Relaxed structures from a DFT study of these cases:
- a regular Si-Si bond with added F near the interface of Si4O5N2 on Si(001)
- a regular Si-Si bond near the interface of Si4O5N2 on Si(001)

They can include metastable forms and reference structures, such as a clean host or a free molecule. Learned potentials proposed many of the starting structures, and made any amorphous part.

A periodic cell (FH6N22O54Si154, charge +1), relaxed in r2SCAN:
237
Lattice="11.5491 0 0 0 11.5491 0 -0.5436 -0.5228 28.8671" pbc="T T T"
O 10.936 7.281 0.166
O 0.387 11.381 0.268
O 3.308 11.357 0.282
Si 9.326 3.845 0.544
Si 10.289 11.42 0.467
Si 2.179 3.575 0.646
O 5.195 6.05 0.581
Si 4.592 7.562 0.629
Si 4.95 11.295 0.588
Si 9.489 7.461 0.999
Si 2.283 7.602 0.976
Si 4.995 3.282 1.137
Si 1.844 11.368 1.081
Si 9.505 1.783 1.788
O 5.532 8.095 1.851
Si 9.557 9.593 1.948
Si 1.77 5.548 1.992
Si 5.495 5.326 2.063
Si 1.797 1.834 2.22
Si 9.356 5.523 2.204
Si 5.385 1.391 2.303
Si 1.816 9.439 2.342
Si 5.536 9.698 2.268
Si 7.548 1.737 3.292
Si 11.306 1.863 3.396
Si 7.404 5.623 3.445
Si 11.385 5.562 3.411
Si 7.617 9.671 3.377
Si 3.618 5.569 3.497
Si 11.342 9.464 3.497
Si 3.577 1.716 3.725
Si 3.675 9.593 3.716
Si 7.49 7.638 4.71
Si 7.564 -0.063 4.829
Si 7.475 3.661 4.755
Si 11.354 3.708 4.847
Si 11.34 7.506 4.797
Si 11.339 11.45 4.776
Si 3.664 3.712 4.939
Si 3.681 7.536 4.858
Si 3.588 11.42 5.101
Si 9.4 7.544 6.136
Si 9.46 -0.103 6.197
Si 1.709 3.695 6.248
Si 5.618 3.682 6.227
Si 9.401 3.711 6.169
Si 1.716 7.538 6.178
Si 5.621 7.564 6.177
Si 5.632 11.43 6.228
Si 1.616 11.426 6.284
Si 9.405 5.641 7.543
Si 9.429 9.484 7.516
Si 1.702 1.787 7.62
Si 5.606 1.771 7.599
Si 9.441 1.799 7.573
Si 1.721 5.64 7.583
Si 5.63 5.639 7.555
Si 1.676 9.464 7.551
Si 5.596 9.484 7.555
Si 3.661 1.757 8.925
Si 7.521 1.764 8.945
Si 3.679 5.639 8.918
Si 11.335 5.641 8.935
Si 3.627 9.497 8.874
Si 7.52 9.492 8.912
Si 11.333 9.481 8.921
Si 11.347 1.786 8.968
Si 7.518 5.638 8.95
Si -0.188 -0.158 10.319
Si 3.645 -0.166 10.286
Si 7.51 -0.156 10.321
Si -0.189 3.703 10.301
Si 3.671 3.683 10.263
Si 7.509 3.687 10.277
Si -0.193 7.588 10.29
Si 3.645 7.599 10.259
Si 7.517 7.587 10.285
Si 9.423 3.648 11.623
Si 1.76 3.662 11.64
Si 5.585 3.689 11.632
Si 9.444 7.607 11.641
Si 5.569 7.662 11.613
Si 1.752 -0.169 11.692
Si 5.552 -0.158 11.664
Si 9.442 -0.153 11.687
Si 1.735 7.562 11.662
Si 9.467 5.614 12.852
Si 5.527 5.698 12.852
Si 5.554 1.76 13.019
Si 1.747 5.589 12.969
Si 1.74 1.757 13.063
Si 9.434 1.762 13.06
Si 1.797 9.464 13.085
Si 5.606 9.525 13.114
Si 9.438 9.497 13.081
Si 7.503 5.774 14.052
Si -0.222 5.437 14.254
Si 3.687 5.673 14.316
Si -0.19 1.707 14.444
Si 7.471 1.724 14.386
Si 3.668 1.811 14.443
Si -0.159 9.42 14.4
Si 3.707 9.459 14.534
Si 7.546 9.624 14.521
Si 7.32 3.857 15.295
Si -0.128 7.364 15.529
Si 7.521 7.548 15.599
Si -0.183 -0.24 15.812
Si 3.736 -0.102 15.825
Si -0.268 3.61 15.839
Si 3.608 3.807 15.752
Si 3.73 7.473 15.881
Si 7.619 -0.017 16.061
Si 9.064 3.855 16.752
Si 5.618 4.44 16.812
Si 9.484 7.083 16.774
Si 1.68 6.878 16.934
Si 1.748 0.168 17.032
H 1.728 1.666 17.049
Si 5.775 6.793 16.958
Si 1.698 4.37 17.068
Si 5.583 -0.049 17.322
N 9.29 5.426 17.411
Si 9.682 -0.046 17.477
O 8.306 2.757 17.79
O 1.368 7.84 18.239
O 5.369 10.103 18.222
N 5.658 1.333 18.445
O 6.039 3.946 18.359
N 9.779 7.629 18.415
O 10.249 1.111 18.529
O 6.282 6.963 18.517
O 9.472 10.231 18.467
Si 6.905 2.594 18.619
O 1.981 3.704 18.552
Si 9.713 6.001 18.943
Si 1.852 -0.065 19.369
Si 9.39 8.929 19.422
O 11.143 5.435 19.458
N 3.567 -0.115 19.633
O 3.42 8.656 19.572
Si 4.434 9.927 19.565
Si 1.811 8.366 19.695
Si 4.548 1.309 19.805
Si 7.146 7.047 19.888
Si 10.875 1.314 20.03
N 1.053 1.477 19.956
Si 1.929 3.028 20.028
N 7.804 8.651 20.017
O 7.408 2.312 20.124
N 8.5 5.912 20.124
N 1.191 9.981 20.068
N 3.49 2.52 20.574
O 1.365 7.091 20.688
O 7.56 -0.313 20.818
Si 0.459 5.688 20.813
O 10.371 9.017 20.768
O 5.417 9.688 20.829
O 10.607 -0.01 20.913
O 10.153 2.498 20.882
H 6.163 6.814 20.947
O 1.339 4.284 20.978
Si 7.023 9.731 21.073
Si 7.053 1.175 21.247
Si -0.105 10.187 21.182
N 5.372 1.156 21.367
Si 9.034 5.622 21.722
N 10.768 5.84 22.035
H 2.903 0.53 22.106
Si 3.879 1.622 22.078
O 8.632 4.141 22.23
Si 9.265 2.658 22.251
O 8.013 1.637 22.466
O 8.122 6.66 22.57
O 7.342 9.251 22.608
O 0.526 10.365 22.682
Si 7.256 7.793 23.304
O 5.664 7.416 23.361
O 10.206 2.441 23.542
O 3.925 2.078 23.654
H 1.371 4.777 23.709
Si 10.991 6.119 23.721
O 10.83 7.704 24.082
Si 1.009 10.884 24.162
H 7.056 4.398 24.333
N 0.897 5.425 24.324
O 3.248 8.109 24.326
O 2.509 -0.057 24.377
O 9.683 5.491 24.476
O 0.075 0.555 24.649
Si 4.725 7.535 24.669
Si 3.588 1.038 24.896
Si 10.498 1.667 24.921
N 7.856 7.702 24.913
N 0.903 9.474 25.128
N 7.137 4.907 25.205
O 4.923 0.215 25.309
Si 8.422 6.056 25.32
Si 10.94 8.728 25.337
O 4.613 6.044 25.361
O 9.825 9.89 25.414
Si 2.227 8.507 25.544
O 9.22 0.904 25.559
N 5.407 8.625 25.814
N 7.314 10.506 25.935
O 10.967 2.787 25.981
Si 1.398 5.541 25.971
Si 7.096 8.8 26.007
O 3.138 1.924 26.19
Si 5.748 5.202 26.162
O 1.867 7.07 26.218
Si 8.929 10.997 26.196
O 2.539 4.468 26.434
Si 5.984 -0.106 26.497
O 2.993 9.394 26.649
O 10.914 7.903 26.726
N 5.141 3.702 26.807
O 6.69 1.334 26.86
N 0.046 5.251 27.008
N 8.899 6.135 26.95
Si 3.443 3.275 27.06
Si 4.495 9.15 27.158
Si -0.348 3.609 27.337
O 6.312 6.071 27.413
Si 10.491 6.501 27.428
Si 6.377 2.76 27.487
O 7.501 8.393 27.533
N 5.141 10.633 27.829
O 9.207 11.013 27.802
Si 7.663 6.812 27.943
O 0.829 2.822 28.115
O 4.438 7.96 28.238
O 7.547 3.471 28.292
O 10.018 3.581 28.413
H 1.219 7.327 28.491
N 3.241 3 28.796
F 5.64 2.115 28.856

A periodic cell (FH6N22O54Si154, net moment 1 μB), relaxed in r2SCAN:
237
Lattice="11.5491 0 0 0 11.5491 0 -0.5436 -0.5228 28.8671" pbc="T T T"
O 10.922 7.284 0.166
O 0.431 11.387 0.261
O 3.35 11.392 0.283
Si 9.22 3.776 0.518
Si 10.335 11.417 0.465
O 5.201 6.065 0.606
Si 4.601 7.573 0.643
Si 4.998 11.312 0.574
Si 2.096 3.652 0.724
Si 9.477 7.457 1.005
Si 2.293 7.633 1
Si 1.885 11.411 1.086
Si 4.622 3.387 1.311
Si 9.591 1.779 1.801
O 5.542 8.121 1.857
Si 9.579 9.595 1.951
Si 5.449 5.348 2.097
Si 1.774 5.606 2.066
Si 5.5 1.474 2.177
Si 1.852 1.865 2.249
Si 9.363 5.494 2.173
Si 5.551 9.723 2.271
Si 1.85 9.482 2.355
Si 7.605 1.752 3.265
Si 11.366 1.857 3.418
Si 7.408 5.622 3.424
Si 11.371 5.587 3.425
Si 7.634 9.685 3.378
Si 3.627 5.66 3.546
Si 11.367 9.481 3.502
Si 3.697 1.744 3.666
Si 3.704 9.63 3.737
Si 7.505 3.672 4.744
Si 7.506 7.641 4.7
Si 7.592 -0.041 4.819
Si 11.379 3.72 4.85
Si 11.343 7.527 4.811
Si 11.364 11.458 4.795
Si 3.699 3.738 4.909
Si 3.684 7.595 4.908
Si 3.638 -0.074 5.093
Si 9.405 7.567 6.144
Si 5.669 -0.104 6.23
Si 9.479 -0.091 6.202
Si 1.747 3.711 6.233
Si 5.642 3.698 6.215
Si 9.424 3.723 6.167
Si 1.717 7.571 6.201
Si 5.646 7.589 6.187
Si 1.658 -0.099 6.276
Si 5.653 5.652 7.55
Si 9.425 5.654 7.54
Si 9.442 9.502 7.527
Si 1.724 1.808 7.614
Si 5.631 1.791 7.594
Si 9.46 1.813 7.574
Si 1.744 5.654 7.578
Si 1.693 9.497 7.56
Si 5.629 9.504 7.563
Si 3.683 1.771 8.92
Si 7.541 1.78 8.946
Si 3.701 5.653 8.914
Si 7.538 5.651 8.949
Si 11.357 5.654 8.93
Si 3.65 9.511 8.873
Si 7.541 9.509 8.927
Si 11.349 9.506 8.927
Si 11.368 1.801 8.964
Si 3.663 -0.151 10.283
Si -0.174 -0.138 10.323
Si 7.528 -0.138 10.328
Si -0.171 3.716 10.299
Si 3.69 3.695 10.259
Si 7.528 3.702 10.278
Si -0.172 7.602 10.285
Si 3.665 7.612 10.257
Si 7.537 7.597 10.288
Si 1.778 3.673 11.637
Si 5.603 3.699 11.63
Si 9.441 3.659 11.623
Si 9.466 7.617 11.64
Si 5.588 7.671 11.614
Si 1.77 -0.157 11.69
Si 5.567 -0.146 11.665
Si 9.458 -0.137 11.692
Si 1.754 7.572 11.659
Si 9.485 5.624 12.852
Si 5.543 5.706 12.852
Si 5.569 1.771 13.019
Si 1.763 5.598 12.967
Si 1.754 1.768 13.062
Si 9.448 1.776 13.064
Si 1.812 9.475 13.082
Si 5.621 9.535 13.113
Si 9.454 9.507 13.08
Si 7.52 5.78 14.051
Si -0.206 5.443 14.253
Si 3.701 5.68 14.315
Si -0.175 1.715 14.444
Si 7.484 1.732 14.387
Si 3.682 1.821 14.441
Si -0.144 9.428 14.4
Si 3.721 9.467 14.531
Si 7.561 9.632 14.519
Si 7.332 3.863 15.295
Si -0.116 7.37 15.527
Si 7.534 7.556 15.597
Si -0.174 -0.233 15.814
Si 3.747 -0.094 15.822
Si -0.255 3.616 15.839
Si 3.621 3.813 15.753
Si 3.741 7.479 15.878
Si 7.629 -0.01 16.062
Si 9.075 3.857 16.751
Si 5.631 4.445 16.813
Si 9.495 7.087 16.773
Si 1.691 6.878 16.928
Si 1.759 0.175 17.029
Si 5.785 6.799 16.952
H 1.739 1.673 17.05
Si 1.711 4.372 17.069
Si 5.591 -0.043 17.32
N 9.3 5.429 17.405
Si 9.69 -0.044 17.481
O 8.317 2.762 17.793
O 1.374 7.837 18.233
O 5.375 10.105 18.214
N 5.665 1.337 18.446
O 6.052 3.949 18.36
N 9.786 7.63 18.414
O 10.254 1.107 18.542
O 6.288 6.971 18.512
O 9.476 10.229 18.466
Si 6.915 2.595 18.621
O 1.994 3.704 18.553
Si 9.717 6.001 18.94
Si 1.86 -0.064 19.363
Si 9.395 8.928 19.423
O 11.148 5.434 19.454
N 3.575 -0.114 19.627
O 3.426 8.655 19.562
Si 4.439 9.928 19.556
Si 1.817 8.363 19.689
Si 4.555 1.31 19.808
Si 7.149 7.046 19.885
Si 10.885 1.308 20.042
N 1.061 1.476 19.955
Si 1.936 3.028 20.03
N 7.81 8.649 20.018
O 7.419 2.304 20.124
N 8.498 5.904 20.113
N 1.197 9.979 20.052
N 3.497 2.518 20.577
O 1.366 7.09 20.683
O 7.565 -0.319 20.823
Si 0.457 5.687 20.815
O 10.381 9.013 20.764
O 5.42 9.688 20.819
O 10.626 -0.017 20.927
O 10.164 2.49 20.893
H 6.159 6.812 20.936
O 1.337 4.282 20.975
Si 7.024 9.725 21.076
Si -0.088 10.175 21.182
Si 7.062 1.171 21.252
N 5.38 1.154 21.367
Si 9.026 5.617 21.716
N 10.758 5.842 22.026
H 2.91 0.518 22.094
Si 3.884 1.613 22.084
O 8.632 4.133 22.219
Si 9.275 2.656 22.264
O 8.025 1.63 22.468
O 8.108 6.66 22.545
O 7.322 9.238 22.607
O 0.565 10.322 22.67
Si 7.239 7.777 23.304
O 5.652 7.383 23.361
O 10.216 2.452 23.555
O 3.924 2.062 23.656
Si 10.969 6.12 23.716
H 1.238 4.656 23.763
O 10.828 7.703 24.077
Si 1.042 10.853 24.152
N 0.861 5.417 24.314
O 3.243 8.059 24.342
O 2.543 -0.096 24.366
H 7.068 4.348 24.363
O 9.653 5.492 24.458
O 0.106 0.539 24.584
Si 4.726 7.495 24.684
Si 3.589 1.027 24.911
Si 10.547 1.653 24.918
N 7.852 7.695 24.902
N 0.917 9.454 25.128
N 7.129 4.898 25.21
O 4.937 0.235 25.335
Si 8.4 6.05 25.323
Si 10.947 8.723 25.336
O 4.619 6.018 25.39
O 9.842 9.889 25.398
O 9.279 0.892 25.564
Si 2.226 8.467 25.561
N 5.409 8.612 25.798
N 7.339 10.492 25.917
O -0.459 2.747 25.97
Si 1.336 5.509 25.972
Si 7.096 8.793 25.999
O 3.079 1.909 26.176
Si 5.745 5.146 26.188
O 1.817 7.037 26.219
Si 8.95 10.99 26.196
O 2.47 4.426 26.373
Si 6.029 -0.099 26.498
O 10.905 7.904 26.726
O 2.999 9.35 26.663
O 6.808 1.327 26.795
N 5.102 3.663 26.793
N 8.877 6.159 26.946
Si 3.397 3.273 27.044
N -0.023 5.225 27.013
Si 4.515 9.131 27.157
Si -0.496 3.595 27.341
O 6.313 6.019 27.438
Si 10.466 6.508 27.43
O 7.471 8.383 27.531
Si 6.181 2.587 27.581
N 5.182 10.596 27.816
O 9.237 10.986 27.801
Si 7.64 6.807 27.952
O 9.618 3.524 28.081
O 4.461 7.936 28.231
F 5.113 1.694 28.386
O 0.506 2.868 28.367
H 1.206 7.346 28.52
N 3.081 3.116 28.746
O 7.178 3.226 28.661

A periodic cell (FH6N22O54Si154, charge -1), relaxed in r2SCAN:
237
Lattice="11.5491 0 0 0 11.5491 0 -0.5436 -0.5228 28.8671" pbc="T T T"
O 10.863 7.272 0.127
O 7.842 3.815 0.178
O 0.414 11.322 0.303
O 3.308 11.303 0.341
Si 10.32 11.399 0.507
Si 5.264 3.305 0.638
O 5.143 6.019 0.594
Si 4.954 11.244 0.632
Si 2.212 3.56 0.653
Si 9.362 3.805 0.703
Si 4.569 7.523 0.661
Si 9.433 7.407 0.986
Si 2.273 7.577 1.032
Si 1.856 11.341 1.136
O 5.568 8.072 1.826
Si 9.658 1.751 1.872
Si 9.551 9.547 1.948
Si 5.532 1.512 2.042
Si 5.488 5.172 1.997
Si 1.83 5.515 2.05
Si 1.883 1.823 2.237
Si 9.446 5.523 2.29
Si 5.542 9.657 2.289
Si 1.827 9.412 2.395
Si 7.612 1.708 3.235
Si 7.404 5.584 3.4
Si 7.626 9.637 3.392
Si 11.422 1.827 3.454
Si 3.7 5.549 3.505
Si 11.457 5.569 3.471
Si 11.342 9.438 3.514
Si 3.772 1.72 3.589
Si 3.705 9.551 3.748
Si 7.521 3.633 4.721
Si 7.514 7.587 4.698
Si 7.602 -0.069 4.805
Si 11.388 7.501 4.841
Si 11.398 11.421 4.804
Si 3.729 3.668 4.903
Si 11.409 3.692 4.876
Si 3.724 7.498 4.88
Si 3.677 11.452 5.032
Si 9.421 7.522 6.138
Si 1.781 3.671 6.239
Si 5.67 3.659 6.208
Si 9.432 3.688 6.16
Si 1.769 7.532 6.203
Si 5.665 7.547 6.188
Si 5.683 11.415 6.216
Si 9.494 11.434 6.189
Si 1.71 11.42 6.255
Si 5.668 5.613 7.549
Si 9.435 5.618 7.539
Si 1.744 9.47 7.548
Si 9.46 9.471 7.509
Si 1.746 1.769 7.613
Si 5.645 1.756 7.59
Si 9.471 1.783 7.569
Si 1.769 5.618 7.581
Si 5.639 9.475 7.553
Si 3.7 1.744 8.922
Si 7.553 1.751 8.943
Si 3.72 5.625 8.918
Si 7.55 5.622 8.949
Si 11.372 5.623 8.922
Si 3.676 9.49 8.881
Si 7.557 9.484 8.913
Si 11.377 9.48 8.899
Si -0.167 1.771 8.955
Si -0.16 -0.168 10.31
Si 3.677 -0.173 10.289
Si 7.539 -0.165 10.322
Si -0.161 3.688 10.291
Si 3.7 3.67 10.261
Si 7.535 3.674 10.276
Si -0.158 7.581 10.268
Si 3.679 7.588 10.258
Si 7.546 7.575 10.281
Si 9.45 3.639 11.616
Si 1.783 3.654 11.633
Si 5.611 3.68 11.631
Si 9.478 7.603 11.627
Si 5.599 7.655 11.614
Si 1.776 -0.175 11.687
Si 5.58 -0.164 11.667
Si 9.471 -0.159 11.683
Si 1.761 7.556 11.653
Si 9.492 5.609 12.84
Si 5.548 5.69 12.85
Si 5.572 1.754 13.02
Si 1.764 5.582 12.96
Si 1.754 1.753 13.058
Si 9.453 1.757 13.056
Si 1.811 9.459 13.08
Si 5.625 9.52 13.114
Si 9.459 9.491 13.076
Si 7.527 5.771 14.041
Si -0.205 5.434 14.25
Si 3.7 5.67 14.309
Si -0.176 1.708 14.442
Si 7.489 1.721 14.384
Si 3.679 1.81 14.437
Si -0.144 9.418 14.403
Si 3.719 9.458 14.528
Si 7.565 9.624 14.517
Si 7.333 3.856 15.284
Si -0.122 7.359 15.528
Si 7.535 7.546 15.587
Si 3.612 3.806 15.749
Si -0.184 -0.236 15.813
Si 3.733 -0.101 15.819
Si -0.261 3.61 15.839
Si 3.733 7.472 15.872
Si 7.622 -0.015 16.063
Si 9.066 3.855 16.75
Si 5.625 4.445 16.795
Si 9.488 7.08 16.776
Si 5.78 6.799 16.939
Si 1.684 6.876 16.932
Si 1.745 0.171 17.031
H 1.732 1.67 17.044
Si 1.704 4.367 17.073
Si 5.575 -0.04 17.314
N 9.282 5.425 17.409
Si 9.68 -0.039 17.484
O 8.298 2.758 17.782
O 1.364 7.844 18.228
O 5.351 10.108 18.204
O 6.038 3.955 18.343
N 5.643 1.344 18.433
N 9.768 7.629 18.414
O 10.233 1.118 18.544
O 6.274 6.979 18.497
O 9.478 10.228 18.459
Si 6.895 2.599 18.61
O 1.981 3.702 18.557
Si 9.686 6.001 18.949
Si 1.833 -0.059 19.368
Si 9.379 8.93 19.422
O 11.118 5.433 19.455
Si 4.417 9.936 19.549
N 3.55 -0.107 19.611
O 3.404 8.662 19.562
Si 1.795 8.368 19.691
Si 4.53 1.317 19.8
Si 7.121 7.063 19.882
N 1.034 1.481 19.958
Si 1.913 3.032 20.04
N 7.787 8.667 20.002
Si 10.856 1.317 20.052
O 7.395 2.325 20.114
N 8.46 5.918 20.113
N 1.174 9.984 20.056
N 3.473 2.516 20.581
O 1.339 7.093 20.675
O 7.552 -0.296 20.783
Si 0.42 5.695 20.822
O 10.361 9.016 20.762
O 5.404 9.707 20.804
O 10.592 -0.017 20.914
O 10.142 2.494 20.914
H 6.114 6.839 20.919
O 1.304 4.287 20.974
Si 7.009 9.751 21.061
Si 7.042 1.184 21.237
Si -0.114 10.183 21.189
N 5.362 1.149 21.345
Si 8.977 5.655 21.731
N 10.716 5.875 22.017
H 2.898 0.501 22.082
Si 3.874 1.594 22.086
O 8.6 4.158 22.206
Si 9.237 2.682 22.278
O 7.992 1.645 22.458
O 8.07 6.742 22.516
O 7.307 9.295 22.593
O 0.532 10.358 22.671
O 5.588 7.495 23.335
Si 7.186 7.837 23.308
O 10.144 2.477 23.59
O 3.943 2.02 23.652
Si 10.915 6.167 23.71
H 1.101 4.627 23.771
O 10.776 7.754 24.054
Si 0.985 10.89 24.169
N 0.804 5.443 24.291
O 3.17 8.139 24.314
O 2.499 -0.084 24.368
O 9.583 5.552 24.425
O 0.03 0.565 24.594
H 7.208 4.19 24.606
Si 4.651 7.553 24.658
Si 3.563 1.024 24.932
N 6.966 5.109 24.949
N 7.791 7.778 24.906
Si 10.459 1.667 24.957
N 0.832 9.495 25.138
O 4.508 6.083 25.347
Si 8.307 6.11 25.271
Si 10.862 8.757 25.337
O 9.748 9.915 25.426
O 4.891 0.267 25.459
Si 2.144 8.498 25.541
O 9.185 0.905 25.595
N 5.33 8.634 25.809
O 10.995 2.753 26.012
Si 1.288 5.527 25.951
Si 7.012 8.832 26.042
N 7.242 10.543 26.05
O 2.967 1.942 26.114
Si 5.657 5.155 26.072
O 1.739 7.063 26.177
Si 8.867 11.011 26.257
O 2.408 4.448 26.364
Si 5.898 -0.103 26.704
F 7.493 3.209 26.673
N 5.044 3.681 26.683
O 10.825 7.899 26.7
O 2.904 9.346 26.675
N 8.808 6.139 26.899
Si 3.39 3.291 26.965
N -0.057 5.237 26.998
Si 4.406 9.07 27.176
Si -0.471 3.607 27.379
O 6.237 5.995 27.369
Si 10.393 6.491 27.391
O 6.426 1.195 27.459
O 7.396 8.344 27.552
Si 6.302 2.828 27.744
O 9.235 11.002 27.843
Si 7.563 6.747 27.921
N 5.064 10.48 27.893
O 4.34 7.842 28.204
O 0.62 2.852 28.292
O 9.755 3.589 28.28
H 1.188 7.279 28.548
N 3.167 2.994 28.677

A periodic cell (FH6N22O54Si154, charge +1), relaxed in r2SCAN:
237
Lattice="11.5491 0 0 0 11.5491 0 -0.5436 -0.5228 28.8671" pbc="T T T"
O 10.879 7.29 0.145
Si 9.485 3.452 0.272
O 3.308 11.344 0.311
O 0.416 11.366 0.272
Si 10.327 11.384 0.491
O 5.116 6.032 0.592
Si 4.561 7.554 0.649
Si 4.947 11.25 0.613
Si 2.132 3.615 0.709
Si 5.115 3.304 0.826
Si 2.264 7.626 1.011
Si 9.467 7.576 1.007
O 9.697 4.76 1.114
Si 1.855 11.375 1.113
Si 9.55 1.671 1.82
O 5.539 8.073 1.847
Si 5.472 5.261 2.035
Si 9.58 9.648 1.977
Si 5.464 1.468 2.115
Si 1.804 5.587 2.069
Si 1.842 1.846 2.24
Si 5.539 9.669 2.284
Si 9.465 5.788 2.404
Si 1.829 9.457 2.383
Si 7.553 1.745 3.255
Si 11.362 1.906 3.411
Si 7.4 5.621 3.43
Si 7.622 9.676 3.384
Si 3.669 5.587 3.533
Si 11.361 9.499 3.533
Si 3.696 1.744 3.643
Si 11.477 5.668 3.553
Si 3.7 9.59 3.744
Si 7.506 3.667 4.742
Si 7.515 7.638 4.715
Si 11.364 -0.057 4.793
Si 7.583 -0.046 4.816
Si 3.705 3.705 4.928
Si 11.382 3.743 4.881
Si 3.72 7.545 4.892
Si 11.395 7.59 4.901
Si 3.649 -0.082 5.06
Si 5.663 -0.1 6.23
Si 9.476 -0.077 6.197
Si 5.65 3.687 6.225
Si 9.418 3.723 6.179
Si 1.778 7.584 6.238
Si 5.659 7.583 6.2
Si 9.414 7.567 6.165
Si 1.674 -0.08 6.263
Si 1.753 3.702 6.253
Si 9.444 9.513 7.527
Si 1.732 1.805 7.63
Si 5.633 1.786 7.605
Si 9.457 1.815 7.583
Si 5.659 5.646 7.559
Si 1.753 5.651 7.593
Si 9.423 5.653 7.554
Si 1.728 9.521 7.567
Si 5.63 9.507 7.565
Si 3.688 1.771 8.934
Si 3.708 5.649 8.925
Si 11.359 5.65 8.936
Si 3.665 9.527 8.892
Si 7.543 9.515 8.928
Si 11.362 9.509 8.916
Si 7.54 1.776 8.956
Si 11.368 1.796 8.969
Si 7.538 5.648 8.961
Si -0.172 -0.142 10.325
Si 3.669 -0.145 10.303
Si 7.527 -0.139 10.336
Si -0.173 3.712 10.303
Si 3.691 3.694 10.271
Si 7.524 3.698 10.285
Si -0.172 7.605 10.28
Si 3.665 7.614 10.261
Si 7.534 7.601 10.289
Si 1.773 3.669 11.642
Si 5.602 3.697 11.638
Si 9.438 3.655 11.625
Si 9.464 7.62 11.637
Si 5.586 7.673 11.618
Si 1.767 -0.158 11.696
Si 5.57 -0.145 11.678
Si 9.459 -0.142 11.694
Si 1.75 7.572 11.66
Si 9.478 5.624 12.847
Si 5.537 5.705 12.853
Si 5.565 1.771 13.027
Si 1.753 5.596 12.966
Si 1.746 1.766 13.067
Si 9.442 1.772 13.064
Si 1.802 9.473 13.085
Si 5.615 9.534 13.119
Si 9.448 9.505 13.084
Si 7.514 5.779 14.05
Si -0.218 5.439 14.25
Si 3.692 5.675 14.31
Si -0.186 1.712 14.446
Si 7.479 1.728 14.39
Si 3.675 1.818 14.442
Si -0.154 9.425 14.405
Si 3.711 9.464 14.531
Si 7.554 9.631 14.523
Si 7.32 3.859 15.291
Si -0.133 7.363 15.526
Si 7.52 7.553 15.595
Si -0.193 -0.233 15.817
Si 3.734 -0.097 15.819
Si -0.271 3.612 15.839
Si 3.608 3.809 15.751
Si 3.726 7.475 15.87
Si 7.615 -0.012 16.067
Si 9.056 3.847 16.752
Si 5.617 4.443 16.808
Si 9.476 7.077 16.77
Si 5.765 6.798 16.945
Si 1.678 6.864 16.916
Si 1.744 0.186 17.018
H 1.727 1.684 17.031
Si 1.696 4.364 17.066
Si 5.573 -0.046 17.321
N 9.27 5.421 17.402
Si 9.668 -0.049 17.488
O 8.297 2.753 17.794
O 1.361 7.817 18.221
O 5.354 10.102 18.215
N 5.642 1.336 18.445
O 6.035 3.948 18.355
N 9.755 7.62 18.412
O 6.251 6.978 18.507
O 9.449 10.218 18.461
O 10.223 1.089 18.565
Si 6.893 2.593 18.621
O 1.973 3.704 18.554
Si 9.677 5.992 18.939
Si 1.834 -0.064 19.346
Si 9.366 8.918 19.417
O 11.105 5.419 19.452
N 3.547 -0.118 19.622
O 3.405 8.647 19.563
Si 4.413 9.923 19.554
Si 1.795 8.353 19.672
Si 4.526 1.306 19.802
Si 7.109 7.051 19.881
N 1.034 1.472 19.953
Si 1.904 3.026 20.03
N 7.781 8.648 20.02
N 1.167 9.971 20.007
Si 10.86 1.293 20.062
O 7.388 2.308 20.129
N 8.451 5.905 20.11
N 3.465 2.511 20.579
O 1.328 7.087 20.672
O 7.543 -0.317 20.82
Si 0.418 5.685 20.806
O 10.357 8.998 20.752
O 5.394 9.689 20.82
O 10.13 2.472 20.911
H 6.12 6.821 20.935
O 10.628 -0.03 20.963
O 1.299 4.28 20.975
Si 6.998 9.728 21.072
Si 7.029 1.168 21.249
Si -0.096 10.145 21.158
N 5.347 1.143 21.363
Si 8.976 5.619 21.71
N 10.708 5.848 22.013
H 2.872 0.505 22.093
Si 3.851 1.596 22.076
O 8.589 4.136 22.222
Si 9.228 2.656 22.267
O 7.98 1.629 22.476
O 8.067 6.659 22.564
O 7.292 9.248 22.611
O 0.61 10.218 22.628
Si 7.204 7.792 23.31
O 5.614 7.401 23.373
O 10.153 2.469 23.574
O 3.898 2.029 23.657
H 1.194 4.719 23.717
Si 10.906 6.155 23.692
O 10.742 7.742 24.03
Si 1.028 10.789 24.104
H 6.998 4.403 24.313
N 0.807 5.46 24.287
O 2.518 -0.14 24.381
O 0.026 0.449 24.436
O 3.188 8.061 24.358
O 9.614 5.523 24.477
Si 4.681 7.515 24.686
Si 3.553 1.002 24.906
Si 10.569 1.614 24.869
N 7.807 7.726 24.921
N 0.856 9.433 25.134
N 7.063 4.929 25.175
Si 8.343 6.065 25.322
Si 10.874 8.717 25.322
O 4.916 0.276 25.408
O 4.562 6.043 25.406
O 9.774 9.888 25.442
O 9.306 0.922 25.63
Si 2.159 8.447 25.572
O -0.201 2.651 25.846
N 5.36 8.641 25.801
Si 1.26 5.513 25.943
Si 7.048 8.829 26.019
N 7.285 10.556 26.017
O 2.998 1.891 26.151
Si 5.691 5.146 26.166
O 1.758 7.02 26.242
Si 8.922 11.017 26.239
O 2.378 4.416 26.36
Si 5.927 -0.108 26.627
N 5.013 3.658 26.747
O 10.832 7.84 26.677
O 2.925 9.319 26.689
Si 3.309 3.262 26.987
N -0.103 5.17 26.972
N 8.803 6.108 26.964
Si -0.426 3.49 27.201
Si 4.441 9.095 27.166
O 6.484 1.293 27.287
Si 10.397 6.46 27.416
O 6.264 5.961 27.463
O 7.405 8.36 27.542
O 9.629 3.078 27.705
Si 5.892 2.684 27.848
O 9.211 11.005 27.843
N 5.086 10.542 27.862
Si 7.582 6.784 27.966
O 4.421 7.884 28.219
O 0.494 2.9 28.386
F 7.345 3.4 28.368
H 1.168 7.312 28.531
N 3.103 3.011 28.712
